Computed values

Q: What does r2SCAN+rVV10 give for C8H8B2F4 (P21/c)?
A: The elastic constant (C46) is -1.6 GPa.

Task: estimate the r2SCAN meta-GGA result for Ba3HfRu2O9 (P63/mmc).
Answer: states at the Fermi level 0.14 per eV per atom